{"formula": "diamond cubic Si", "sg": "Fd-3m", "case": "Pt on Si's site, charge +1, spin 1/2, about C3v symmetry, nucleus: Pt with 4 Si at 2.36 to 2.37 Å, part of the defect, 2.37 Å from the atom with the most spin", "xc": "DD-PBE0 on HSE06 geometries", "remark": "transition-metal guests' couplings missed their lab check; much of the isotropic part may be the PAW potential's error; the orbital term is left out, and may be large", "isotropic ¹⁹⁵Pt hyperfine coupling constant A_iso [MHz]": -165}
{"formula": "α-quartz SiO₂", "case": "Pt interstitial (Ptᵢ), charge -1, spin 1/2, about C1 symmetry, nucleus: Pt with 1 Si at 2.20 Å and 2 O at 2.34 to 2.35 Å, part of the defect and with the most spin", "xc": "DD-PBE0 on HSE06 geometries", "remark": "transition-metal guests' couplings missed their lab check; this charge is never the stable one; much of the isotropic part may be the PAW potential's error; the orbital term is left out, and may be large", "isotropic ¹⁹⁵Pt hyperfine coupling constant A_iso [MHz]": 14447}
{"formula": "β-Si₃N₄", "sg": "P6₃/m", "case": "Pt dopant on a Si site (Pt_Si), charge -1, spin 1/2, about C1 symmetry, nucleus: Pt with 4 N at 1.97 to 2.12 Å, part of the defect and with the most spin", "xc": "PBEsol on HSE06 geometries", "remark": "transition-metal guests' couplings missed their lab check; much of the isotropic part may be the PAW potential's error; the orbital term is left out, and may be large", "isotropic ¹⁹⁵Pt hyperfine coupling constant A_iso [MHz]": -285}